First-principles data

LaRhGa4SiGe in P4mm was studied in BEEF-vdW, where its ΔEf equals -0.47 eV per atom.